{"formula": "TiAgIn(11-20) surface", "sg": "P6_3/mmc", "case": "9.3-Å-thick slab", "xc": "DFT (LDA)", "electron work function [eV]": 4.7}
{"formula": "Pt4Cu(110) surface", "sg": "I4/m", "case": "8.6-Å-thick slab", "xc": "v2-sregTM", "electron work function [eV]": 5.4}
{"formula": "TiTaCu", "sg": "P4/nmm", "case": "(100) surface, 8.0 Å film", "xc": "DFT-PBEsol", "electron work function [eV]": 3.7}
{"formula": "HfAgZn(11-20) surface", "sg": "P-6m2", "case": "4.5-Å-thick slab", "xc": "hybrid DFT (HSE06)", "electron work function [eV]": 4.3}
{"formula": "TiW(110) surface", "sg": "Cmme", "case": "6.4-Å-thick slab", "xc": "BEEF-vdW", "electron work function [eV]": 4.0}
{"formula": "Fe6Co", "sg": "R-3", "case": "(11-20) surface, 10.5 Å film", "xc": "DFT-PBEsol", "electron work function [eV]": 4.4}
{"formula": "palladium monoselenide(101) surface", "sg": "P4_2/mmc", "case": "6.3-Å-thick slab", "xc": "DFT-PBEsol", "remark": "doubtful: this method may have relaxed the cell to another structure than the given one", "electron work function [eV]": 5.0}
{"formula": "FeIr2Pt(100) surface", "sg": "I-4m2", "case": "5.7-Å-thick slab", "xc": "hybrid DFT (HSE06)", "remark": "doubtful", "electron work function [eV]": 5.1}
{"formula": "CaPdPtGe2(100) surface", "sg": "I-4m2", "case": "6.4-Å-thick slab", "xc": "HSE12s+SOC", "electron work function [eV]": 4.0}
{"formula": "CrNi5", "sg": "P4/mmm", "case": "(101) surface, 9.5 Å film", "xc": "HSE12", "remark": "doubtful", "electron work function [eV]": 4.2}
{"formula": "Ni4Zn3Ge(100) surface", "sg": "I4/mmm", "case": "7.7-Å-thick slab", "xc": "DFT-PBEsol", "electron work function [eV]": 4.7}
{"formula": "Ti2MnIn(110) surface", "sg": "P4/mmm", "case": "8.5-Å-thick slab", "xc": "DFT (r2SCAN)", "electron work function [eV]": 4.5}
{"formula": "RhIn2(101) surface", "sg": "I4/mcm", "case": "4.3-Å-thick slab", "xc": "DFT-PBEsol", "electron work function [eV]": 4.2}
{"formula": "Ti2ZnAl3(100) surface", "sg": "Cmmm", "case": "3.8-Å-thick slab", "xc": "hybrid DFT (HSE06)", "electron work function [eV]": 4.1}
{"formula": "Fe8Ni(100) surface", "sg": "I4/mmm", "case": "8.4-Å-thick slab", "xc": "DFT-PBEsol", "electron work function [eV]": 4.1}
{"formula": "Hf4CN", "sg": "I41md", "case": "(110) surface, 8.0 Å film", "xc": "DFT-PBEsol", "electron work function [eV]": 3.4}
{"formula": "Heusler YAg2In(110) surface", "case": "4.9-Å-thick slab", "xc": "hybrid DFT (HSE06)", "electron work function [eV]": 3.7}
{"formula": "CaRh2GaSi(100) surface", "sg": "P4/nmm", "case": "8.2-Å-thick slab", "xc": "r2SCAN+SOC", "electron work function [eV]": 3.9}
{"formula": "BaCa(110) surface", "sg": "P4/nmm", "case": "9.9-Å-thick slab", "xc": "HISS", "electron work function [eV]": 2.5}
{"formula": "CaLaCo4As4(101) surface", "sg": "P4/mmm", "case": "3.7-Å-thick slab", "xc": "DFT (r2SCAN)", "remark": "doubtful", "electron work function [eV]": 4.5}
{"formula": "SrNi4Sn2", "sg": "I4/mcm", "case": "(101) surface, 10.9 Å film", "xc": "DFT-PBEsol", "electron work function [eV]": 3.8}
{"formula": "MoRuNi", "case": "thin film exposing the (010) face, ~8 Å thick, indexed on the ordered crystal's axes, outermost Ni replaced by Ir", "xc": "DFT (LDA)", "electron work function [eV]": 5.1}
{"formula": "Ta2NbMo8", "sg": "C2/m", "case": "(001) surface, 6.8 Å film", "xc": "hybrid DFT (HSE06)", "electron work function [eV]": 3.6}
{"formula": "CaRuCoSi2(100) surface", "sg": "I-4m2", "case": "10.0-Å-thick slab", "xc": "hybrid DFT (HSE06)", "electron work function [eV]": 4.1}
{"formula": "RhGa4", "sg": "P-421c", "case": "(001) surface, 9.7 Å film", "xc": "OFR2", "electron work function [eV]": 4.4}
{"formula": "TiNbVIr", "sg": "F-43m", "case": "(110) surface, 6.5 Å film", "xc": "SOGGA", "electron work function [eV]": 4.4}
{"formula": "Ti4RhPd", "sg": "P4/mmm", "case": "(110) surface, 8.6 Å film", "xc": "DFT-PBEsol", "electron work function [eV]": 4.2}
{"formula": "ScPtCu(100) surface", "sg": "I4mm", "case": "6.7-Å-thick slab", "xc": "hybrid DFT (HSE06)", "electron work function [eV]": 3.6}
{"formula": "CaPtSi(010) surface", "sg": "Pnma", "case": "6.5-Å-thick slab", "xc": "HSE12", "electron work function [eV]": 3.4}
{"formula": "MgSc2Ir", "case": "thin film exposing the (110) face, thickness: approx. 9 Å, indexing: ordered cell", "xc": "HISS", "electron work function [eV]": 3.7}
{"formula": "Pt5Ni(010) surface", "sg": "Cmmm", "case": "5.8-Å-thick slab", "xc": "DFT-PBEsol", "electron work function [eV]": 5.7}
{"formula": "Pt8Al", "case": "(100) film, about 8 Å thick ({110} on the underlying cubic axes), with Pd for the outermost Pt", "xc": "DFT (r2SCAN)", "electron work function [eV]": 4.7}